Computed values

- Hf$_2$Sn intermetallic [I4/mmm]: DFT (PBEsol) heat of formation -0.4 eV atom⁻¹
- Pb2TiS3Se3 [P3m1]: MACE-MPA-0 (machine-learned potential) (remark: doubtful: it includes the strain energy of another functional's geometry) heat of formation -0.3 eV atom⁻¹
- GaInBi$_2$ intermetallic [R3m]: rSCAN (remark: doubtful: it includes the strain energy of another functional's geometry) heat of formation -0.1 eV atom⁻¹
- CsIrS2 [R-3m]: DFT (PBEsol) heat of formation -0.7 eV atom⁻¹
- La2AlSi2 [Immm]: r2SCAN meta-GGA heat of formation -0.7 eV atom⁻¹
- Rb2P5N [Fmmm]: r2SCAN meta-GGA heat of formation 0.0 eV atom⁻¹
- AcZn$_2$PAs$_2$N$_2$ [Fmm2]: DFT (PBEsol) heat of formation -0.4 eV atom⁻¹
- B$_2$Cl$_3$I$_3$ [Pm]: DFT-LDA heat of formation -0.7 eV atom⁻¹
- Sc$_2$S$_3$ (scandium sesquisulfide) [R$\bar{3}$c]: DFT-LDA heat of formation -2.1 eV atom⁻¹ [measured: Sc2S3 (Fddd): formation enthalpy = -1171.5 kJ/mol (298 K)]
- cesium copper carbide CsCuC$_2$ [P4$_2$/mmc]: DFT-LDA (remark: doubtful: it includes the strain energy of another functional's geometry) heat of formation 0.4 eV atom⁻¹
- In$_4$Al$_3$N$_2$Sb$_5$ [R3m]: DFT (PBEsol) heat of formation 0.2 eV atom⁻¹
- Zr$_3$S$_5$Te [P31m]: vdW-DF3-opt1 heat of formation -1.6 eV atom⁻¹
- WMoRh$_2$ intermetallic [Pmm2]: DFT-LDA (remark: doubtful: it includes the strain energy of another functional's geometry) heat of formation -0.2 eV atom⁻¹
- magnesium zirconium oxide Mg$_2$ZrO$_4$ [C2/m]: SevenNet-0 (machine-learned potential) heat of formation -2.9 eV atom⁻¹
- Ta4GeSi7 [Pmm2]: HSE06 hybrid DFT (remark: doubtful: it includes the strain energy of another functional's geometry) heat of formation -0.4 eV atom⁻¹
- Cs2Rb2AuBr3 [Cmmm]: WC heat of formation -1.6 eV atom⁻¹
- RhCu$_3$ intermetallic [Cmmm]: TM heat of formation 0.0 eV atom⁻¹
- cesium thallium copper bromide CsTlCu$_2$Br$_4$ [I222]: DFT (PBEsol) heat of formation -0.8 eV atom⁻¹
- calcium scandium tantalum oxide Ca$_2$ScTaO$_6$ [P4/mmm]: HSE06 hybrid DFT heat of formation -3.2 eV atom⁻¹
- InGeAlTe$_3$ [P3m1]: DFT-LDA (remark: doubtful: it includes the strain energy of another functional's geometry) heat of formation -0.2 eV atom⁻¹
- La2ScSnN [P4/mmm]: TM heat of formation -1.1 eV atom⁻¹
- titanium lead silicide Ti$_{10}$PbSi [C2/m]: BEEF-vdW (remark: doubtful: it includes the strain energy of another functional's geometry) heat of formation -0.1 eV atom⁻¹
- TiNbCoAl5 [P4/mmm]: DFT (PBEsol) heat of formation -0.3 eV atom⁻¹
- rubidium gold silver sulfide Rb$_2$AuAgS$_2$ [C2/m]: optB88-vdW heat of formation -0.8 eV atom⁻¹